First-principles data

| Compound | Symmetry | Case | Functional | Density of states within about 0.2 eV of the Fermi energy [states/eV per atom] |
|---|---|---|---|---|
| CaHf₄Zn₅ | #123 | (110)-oriented surface, slab thickness = 9.4 Å | HSEsol | 0.490 |